Calculated properties

AgNa2LaI6 in R3, on the lattice of KNa2LaI6 by DD-RSH-CAM => computed smallest direct gap 5.426 eV
Ta$_3$Ru$_4$Cu in Pmmm, #47 by r2SCAN meta-GGA => lowest optical phonon at the zone centre (negative if imaginary) 78.46 cm⁻¹
TaTiRu4Rh2 in P4/mmm by DFT (PBEsol) => bulk modulus 287 GPa
SrRu$_2$GeAs in I4mm, #107, (001) in-plane biaxial strain of +3% by HSE06 hybrid DFT => volume 19.7 Å³/atom
ordered Mg$_{0.5}$Zn$_{0.5}$S in R3m, #160 by DFT (PBEsol) => energy of formation -1.10 eV/atom
Cs$_2$ScGaTe$_4$ in C2, #5 by DFT (PBEsol) => hole mass (harmonic mean over directions) 0.883 m_e, shear modulus (Hill average) 5.90 GPa, Young's modulus (Hill average) 15.20 GPa, Poisson's ratio (Hill average) 0.289, longitudinal speed of sound in a polycrystal 2.088 km/s
Li2Tl2STe2Se in C2 by HSEsol => mean electron mass 0.20 m_e
B$_4$N$_3$As in P3m1, #156 by v2-sregTM => density of states within about 0.2 eV of the Fermi level 0.170 states/eV per atom